Calculated properties

- GeP$_{2}$ (germanium diphosphide) in Pa-3: LDA lowest optical phonon at the zone centre (negative if imaginary) 90.84 cm⁻¹
- MgMnO$_{3}$ in R-3: r²SCAN (remark: not the ground state) lowest optical phonon at the zone centre (negative if imaginary) 256.0 cm⁻¹
- Ba$_{2}$GeS$_{4}$ in Ama2, at the lattice parameters of Ba$_{2}$SiS$_{4}$: PBEsol lowest optical phonon at the zone centre (negative if imaginary) 40.63 cm⁻¹, mean electronic relative permittivity 5.297, long-wavelength refractive index (mean over directions) 2.301
- PbHg$_{3}$S$_{4}$ in I-42m: r²SCAN lowest optical phonon at the zone centre (negative if imaginary) 13.02 cm⁻¹
- Cr$_{5}$S$_{4}$ in I4/m: PBEsol (remark: not the ground state) lowest optical phonon at the zone centre (negative if imaginary) 169.2 cm⁻¹
- Sn$_{3}$S$_{5}$Se in Cm: HSE06+D3(BJ) lowest optical phonon at the zone centre (negative if imaginary) 53.94 cm⁻¹
- Hg2Zn3S2Te3 in R3m: PET-OMAD-S (machine-learned potential) lowest optical phonon at the zone centre (negative if imaginary) 17.27 cm⁻¹
- WC-type NbN in P-6m2, -1% uniaxial strain along [11-20]: HSE06 lowest optical phonon at the zone centre (negative if imaginary) 547.8 cm⁻¹
- cubic potassium tantalum oxide: PBEsol (remark: doubtful: two programs disagree under PBEsol) lowest optical phonon at the zone centre (negative if imaginary) 49.64 cm⁻¹
- Cs$_{2}$GeCl$_{5}$Br in I4mm: PBEsol lowest optical phonon at the zone centre (negative if imaginary) 45.77 cm⁻¹, mean electronic relative permittivity 3.113, long-wavelength refractive index (mean over directions) 1.764
- AgCu$_{2}$AuSn$_{2}$ in I4mm, strained +3.6% in shear between [110] and [001]: r²SCAN lowest optical phonon at the zone centre (negative if imaginary) 45.19 cm⁻¹
- Cs$_{2}$SeI$_{4}$ in I4/mmm, -2.4% (001) biaxial strain: HSE06 lowest optical phonon at the zone centre (negative if imaginary) 17.15 cm⁻¹
- Sc3NiCu2 in Cmmm, at 4 GPa: r²SCAN lowest optical phonon at the zone centre (negative if imaginary) 47.29 cm⁻¹
- CaAg2Se4 in I41/a: PBEsol lowest optical phonon at the zone centre (negative if imaginary) 44.22 cm⁻¹
- CaS3 in Aea2: r²SCAN lowest optical phonon at the zone centre (negative if imaginary) -51.16 cm⁻¹
- InAsO$_{4}$ (indium(III) arsenate) in Cmmm: r²SCAN lowest optical phonon at the zone centre (negative if imaginary) 80.37 cm⁻¹
- NiPd$_{2}$In$_{3}$ in P-3m1, at the lattice parameters of Pd$_{2}$PtIn$_{3}$: r²SCAN lowest optical phonon at the zone centre (negative if imaginary) 44.09 cm⁻¹
- In$_{3}$GaP$_{3}$As in Amm2, +1% (001) biaxial strain: PBEsol lowest optical phonon at the zone centre (negative if imaginary) 50.76 cm⁻¹
- In$_{2}$Al in C2/m: r²SCAN lowest optical phonon at the zone centre (negative if imaginary) 33.53 cm⁻¹
- MgCd$_{3}$S$_{3}$Se in P3m1, at p = 2 GPa: LDA lowest optical phonon at the zone centre (negative if imaginary) 29.23 cm⁻¹
- TiAg$_{3}$ in P6$_{3}$/mmc, +1% (0001) biaxial strain: MACE-MPA-0 (machine-learned potential) lowest optical phonon at the zone centre (negative if imaginary) 54.80 cm⁻¹
- Sc$_{2}$CoIn in P4/mmm, -1.5% (100) biaxial strain: PET-OMat-S (machine-learned potential) lowest optical phonon at the zone centre (negative if imaginary) 108.8 cm⁻¹
- Cu$_{5}$Si (pentacopper silicide) in R32, at the lattice parameters of Cu$_{5}$Ge: HSE06 lowest optical phonon at the zone centre (negative if imaginary) 84.84 cm⁻¹
- Mo2IrSi3 in P4/mmm, +2% biaxial strain in the (110) plane: HSE03 lowest optical phonon at the zone centre (negative if imaginary) 37.85 cm⁻¹